Q: What does DFT-r2SCAN give for the (100) NbSb2Ti5 surface in P-4m2, no. 115 (top layer a half layer of Ti, then Ti2Sb)?
A: The vacuum work function is 3.40 eV.